Compound & Symmetry & System & Method & Remark & Result & observed \\
\hline
In4GaB2P7 & Imm2 & +3% biaxial strain in the (010) plane & DFT-r2SCAN & - & average volume per atom 21 Å³/atom & - \\
BiCaPO₆ & P312, No. 149 & - & DFT-r2SCAN & - & CBM effective mass 0.50 m0 & - \\
Al2NP & R3m & +1.6% biaxial strain in the (10-10) plane, other dimensions held & PET-MAD-S 1.6+D3(BJ) (machine-learned potential) & - & strain-induced change in total energy 7.671 meV per atom; average in-plane stress (tensile positive) 4.946 GPa & - \\
Ag4IrNiAl6 & P4mm & - & SevenNet-l3i5 (machine-learned potential) & - & stiffness matrix element C44 7.61 GPa; Poisson's ratio (Hill) 0.428; polycrystalline P-wave velocity 4.161 km/s; isotropic aggregate VS 1.475 km/s; Debye temperature derived from elastic moduli 200.3 K & - \\
TiZrSe₄ & P2/m, No. 10 & -3% strain along the [010] axis, no transverse cell relaxation & PBEsol+DMFT & - & maximum dynamically screened moment of a d shell in the paramagnetic state 0.062 μB; maximum equal-time d-shell moment 1.467 μB; quasiparticle mass enhancement 1/Z 1.064 & - \\
Pb2Zn2SeTe3 & P-4m2 & at 3 GPa & DFT-HSE06 & doubtful: the gap is so narrow that the bands may be crossed or inverted & theoretical Eg 0.1 eV & - \\
Zn₃Hg₂MgTe₆ & Pmm2, No. 25 & - & PBEsol+D3 & - & CBM effective mass 0.06 m0 & - \\
C₆H₄ClNO₂ & P1, No. 1 & 6 GPa & r²SCAN+D3(BJ) & - & d_max from H to its first coordination shell 1.102 Å; (V − V0)/V0 -19.94 % & - \\
Ca8Bi3PO2 & Amm2 & - & MACE-MPA-0 (machine-learned potential) & - & formation energy per atom -1.6 eV/atom & - \\
body-centered cubic argon & - & - & GLLB-SC & - & CBM effective mass 0.66 m0 & Ar (solid, Fm-3m): electron mass 0.45 m_e (from Wannier series of CH3I impurity, impurity exciton spectra) \\
Ni₂Li & Pnma, No. 62 & at the lattice parameters of MgNi₂ & r²SCAN+rVV10 & - & electronic density of states near the Fermi level (within about 0.4 eV) 0.945 states/eV per atom; spin polarization ratio near the Fermi energy -70.48 %; maximum atom-resolved spin moment 0.654 μB & - \\
Ti2BiSb3 & Fmm2 & +1% biaxial strain in the (001) plane & PET-OMAD-S (machine-learned potential) & - & strain-induced change in total energy 2.350 meV per atom; average in-plane stress (tensile positive) 1.700 GPa & - \\